1. CoCu5Al (R3m), (11-20)-oriented surface, film 5.1 angstroms in thickness: DFT (PBEsol) spin polarisation near the Fermi level -34.45 %, max. atomic spin moment m_s 1.850 μ_B
2. TiRuRhZn (F-43m), (110)-oriented surface, film 10.6 angstroms in thickness: mTASK DOS within ~0.2 eV of E_F 0.434 states/eV per atom
3. Ru3PtGeSi3 (P4mm), (110)-oriented surface, film 4.2 angstroms in thickness: DFT (r2SCAN) surface energy per unit area 1.2 J/m2
4. Pb4S2SeTe (R-3m), (10-10)-oriented surface, film 5.0 angstroms in thickness: hybrid DFT (HSE06) E_vac − E_CBM 3.7 eV
5. In2MnHfTiS6 (C2): mBEEF net spin moment 0.5 Bohr magnetons per atom
6. CaSn2S4 (Ama2), Bi(Sn) (4-fold site), dopant: Bi, 25%: rSCAN calculated widest gap in the density of states around E_F 0.395 eV, calculated occupied-unoccupied gap 0.000 eV
7. Li3CuCl4 (R3m): r2SCAN+D3(BJ) hole effective mass (harmonic mean over directions) 1.681 m_e
8. TiTaNb2Co8 (P3m1), Pt substituting for Co (site 4 of 4), 1 in 24: DFT (r2SCAN) (remark: doubtful) DOS within ~0.4 eV of E_F 1.189 states/eV per atom, spin polarisation near the Fermi level -19.34 %, total magnetization of the cell 35.29 μ_B, max. atomic spin moment m_s 1.796 μ_B
9. PdPt2NiGe2 (P3m1), (11-20)-oriented surface, film 6.0 angstroms in thickness: DFT (PBEsol) surface energy per unit area 1.6 J/m2
10. Ti2Bi (I4/mmm), Sn(Bi), site fraction 1/10: DFT (r2SCAN) ΔE_sub -0.3 eV
11. RuRh2Al3 (P4/mmm), neutral H(i), periodic cell with 24 atoms: DFT (r2SCAN) displacement d_max of the most displaced host atom 0.112 angstrom
12. V2WMo2 (R-3m), (10-11)-oriented surface, film 7.2 angstroms in thickness: PET-OMAD-S (machine-learned potential) surface energy per unit area 3.4 J/m2
13. Sc3Cu2Al7 (C2/m), neutral Al vacancy (6-fold site), 36-atom cell: DFT (PBEsol) DOS within ~0.4 eV of E_F 0.489 states/eV per atom
14. corundum-type dititanium trioxide: SCAN+rVV10 DOS within ~0.4 eV of E_F 0.524 states/eV per atom
15. Ti5WMn4 (P4/mmm): DFT (PBEsol) a 2.960 angstrom, lattice parameter c 15.16 angstrom, mass density 8.040 g/cm³, mean nearest-neighbour distance 2.555 angstrom, shortest interatomic distance 2.516 angstrom
16. Ba2Pt3PdZn4 (P-4m2), neutral V(Zn) (site 1 of 3), 30-atom supercell, referenced to the pure elements: DFT (PBEsol) defect formation enthalpy ΔH_f 1.4 eV
17. Ti2RuCoSi2 (Pmn21), (010) surface, 12.2 Å film: hybrid DFT (HSE06) DOS within ~0.2 eV of E_F 0.445 states/eV per atom
18. PtS (platinous sulfide) (P42/mmc), Mg(Pt), dopant: Mg, 6.25%: DD-r2SCANH calculated widest gap in the density of states around E_F 1.163 eV, calculated occupied-unoccupied gap 1.163 eV [measured: undoped PtS (P42/mmc): optical gap = 0.8 eV (298 K)]
19. At (astatine), Te(At) in a sheet, site fraction 1/32: sX-LDA total magnetization of the cell 1 μ_B, max. atomic spin moment m_s 0.609 μ_B
20. TaNi3Al2 (P4/mmm): MACE-MPA-0 (machine-learned potential) mean atomic volume 13 Å³ per atom
21. CsCl2 (C2/m), (010)-oriented surface, film 4.7 angstroms in thickness: HSE03 (remark: doubtful: it includes the strain energy of another functional's geometry) surface energy per unit area 0.2 J/m2
22. Ir3Ge (I4/mcm), neutral V(Ir) (13-fold site), supercell size: 32 atoms, chemical potential limit: Ir-rich: MACE-MPA-0 (machine-learned potential) defect formation enthalpy ΔH_f 1.1 eV
23. SrCaCr2O8 (I-4m2), neutral V(O) (site 2 of 2), periodic cell with 36 atoms: DFT (r2SCAN) calculated occupied-unoccupied gap 0.265 eV
24. IrNi5 (Cm), (010)-oriented surface, film 5.1 angstroms in thickness: hybrid DFT (HSE06) net spin moment 0.9 Bohr magnetons per atom
25. YPSe4, Sb(P) in a sheet, site fraction 1/6: DFT (r2SCAN) E_vac − E_CBM 4.6 eV
26. Rh8Pd (I4/mmm), neutral Pd-on-Rh antisite (next to 2 Pd and 10 Rh), 27-atom cell, Rh-rich: DFT (PBEsol) defect formation enthalpy ΔH_f 0.0 eV
27. Ba2CaUO6 (P21/c): DFT (PBEsol) formation enthalpy -3.2 eV atom⁻¹ [measured: Ba2CaUO6 (perovskite type): formation enthalpy = -3295.8 kJ/mol (298.15 K, solution calorimetry)]
28. 2H-aluminium nitride, Na(Al), site fraction 1/24: DFT (PBEsol) calculated widest gap in the density of states around E_F 3.431 eV, calculated occupied-unoccupied gap 0.000 eV [measured: undoped AlN (wurtzite, P63mc): band gap = 6.2 eV (298 K)]
29. YMoN3 (Ama2), (100)-oriented surface, film 11.2 angstroms in thickness: HSEsol calculated direct band gap 2.646 eV
30. Ti6BP2 (P-62m), neutral V(Ti) (12-fold site), 27-atom supercell, referenced to the pure elements: r2SCAN+D3(BJ)-ATM defect formation enthalpy ΔH_f 3.7 eV
31. Zn3Al2O6 (R3m), neutral Zn vacancy (site 2 of 3), 44-atom cell, from the pure elements: DFT (PBEsol) defect formation enthalpy ΔH_f 5.4 eV
32. Ba2CaTeO6, (110) surface slab, approximately 12 Å thick: DFT (r2SCAN) ionization energy 5.6 eV